Simulation summary

Calculations on Cs3KAc4Cl16 (space group R-3m) with r²SCAN (remark: doubtful) yield a hole effective mass (harmonic mean over directions) of 4.313 m_0.